Calculated properties

r²SCAN run on tetragonal SrCoAsF (P4/nmm, no. 129) finished: calculated density = 5.78 g/cc, signed distance to the hull of all other phases (positive above) = -18 meV atom⁻¹, cohesive energy per atom = 4.56 eV/atom, DOS at E_F = 0.25 per eV per atom
r²SCAN run on tetragonal MgCd4TeSe4 (I-4, no. 82) finished: magnetization M = 0.00 μB/atom
r²SCAN run on monoclinic selenium monosulfide (C2, no. 5) finished: formation energy per atom = 0.03 eV/atom
r2SCAN+D4 run on (H3O)Cl2 (C2/m) finished: calculated density = 1.61 g/cc, signed distance to the hull of all other phases (positive above) = 16 meV atom⁻¹
HSE run on KCuO (I4/mmm) finished: calculated smallest direct band-gap energy E_g,dir = 2.87 eV, calculated density = 3.27 g/cc [measured: KCuO (KAgO type, I-4m2): density 3.27 g/cm³ (directly measured density)]
r2SCAN+rVV10 run on K2NiF4-type Sr2CoO4 finished: formation energy per atom = -2.37 eV/atom
r2SCAN+rVV10 run on montroydite (mercuric oxide) (Pnma, no. 62) finished: calculated density = 11.23 g/cc, signed distance to the hull of all other phases (positive above) = -417 meV atom⁻¹, cohesive energy per atom = 2.24 eV/atom [measured: density 11.23 g/cm³ (montroydite, specific gravity), cohesive energy 401.32 kJ/mol, or 2.0797 eV per atom (298 K)]
DD-r2SCANH with spin-orbit coupling run on CsP3O8 (P1) finished: smallest vertical gap relative to the band gap E_g, both from DD-r2SCANH = 0.07 eV